Calculated properties

compound, space group, case, method, remark, result
monoclinic SrVO2(PO4), "P2_1/c, No. 14", "(010)-oriented surface, top layer O, then Sr, O and O, from the bulk band edges", DFT-r2SCAN, -, electron affinity 4.15 eV
tetragonal CeCoIn5, "P4/mmm, No. 123", "(100)-oriented surface, top layer 3 In, then CeCoIn2 and, on the other side, top layer CeCoIn2, then 3 In", DFT-r2SCAN, -, mean surface excess energy per unit area 0.95 J/m²; tensile surface stress averaged over both faces and all in-plane directions 0.9 N/m
tetragonal Cd3BeS4, "I-42m, No. 121", "(102)-oriented surface, top layer S, then Cd3BeS2, from the bulk band edges", DFT-HSE06, -, electron affinity 4.02 eV
hexagonal YNiP, "P6_3/mmc, No. 194", "(0001)-oriented surface, top layer a half layer of Y, then NiP", DFT-r2SCAN, -, out-of-plane displacement of outer yttrium atoms (positive away from the slab centre) -0.34 Å
orthorhombic SrMgGe, "Pnma, No. 62", interstitial germanium, r2SCAN with HSE06 band edges, -, unpaired electron count at charge 0 2
hexagonal dihafnium sulfide, "P6_3/mmc, No. 194", "(10-11)-oriented surface, top layer HfS, then Hf", DFT-r2SCAN, -, average surface stress (fxx + fyy)/2 (positive in tension) 2.7 N/m
Ba3YIr2O9, P63/mmc, "(10-11) surface, ending in BaO over Ba2O6 and, on the other side, ending in BaO over Y and Ba2O6", DFT-r2SCAN, -, mean surface excess energy per unit area 1.25 J/m²; tensile surface stress averaged over both faces and all in-plane directions 0.8 N/m
BaNdGaO4, P212121, "K on Ba's site, in the growth that favours it most", r2SCAN with HSE06 band edges, -, formation energy E_f of the defect with charge +1 for a Fermi level at the top of the valence band 1.08 eV; formation energy E_f of the defect with charge 0 for a Fermi level at the top of the valence band 1.42 eV; formation energy E_f of the defect with charge -1 for a Fermi level at the top of the valence band 2.32 eV
monoclinic La2ZnPtO6, "P2_1/c, No. 14", "zinc antisite on the platinum site, in the growth that favours it most", r2SCAN with HSE06 band edges, further charges may be stable, formation energy E_f of the defect with charge -2 for a Fermi level at the top of the valence band 3.33 eV
SrHfSb2, R-3m, "(10-14) surface, ending in Sb over SrHf", r2SCAN+rVV10, -, workfunction 3.92 eV
hafnon (hafnium silicate), -, boron–hydrogen defect pair (B_Si–H_i), PBE0, -, (0/+1) thermodynamic transition level above the valence band edge 0.98 eV; (-2/0) thermodynamic transition level above the valence band edge 6.16 eV
BaCa3Zn2, P4mm, "(001) surface, ending in Ca over Zn, Ca and Ca", DFT-r2SCAN, -, workfunction 2.89 eV
HoAuSn, F-43m, "neutral Au vacancy, Au-rich", DFT-r2SCAN, -, E_form 1.80 eV
monoclinic ordered CuInTe1.5S0.5, "C2, No. 5", "vacant sulfur site, in the growth that favours it most", r2SCAN+rVV10 with HSE06 band edges, -, ΔHf (EF = E_VBM + Eg/2) 1.32 eV
orthorhombic calcium silicon nitride, "Pbca, No. 61", "vacant calcium site, site 8c at 0.24 0.51 0.57", r2SCAN with HSE06 band edges, -, "ZPL energy for electron capture by the -1 charge state 3.91 eV; Franck–Condon shift for electron capture at charge -1 0.83 eV; ⟨ħω⟩ (e⁻ capture, initial q = -1) 78 meV; lower bound on the HR factor for electron capture at charge -1 10.6; classical NMP barrier (e⁻ capture, initial charge state -1) 2.87 eV; peak emission energy Eem for electron capture at charge -1 (if radiative) 3.08 eV"
LaCuS2, P21/c, Mg on Cu's site, r2SCAN with HSE06 band edges, further charges may be stable, (0/+1) thermodynamic transition level above the valence band edge 2.17 eV; (0/+1) thermodynamic transition level below the conduction band edge 0.02 eV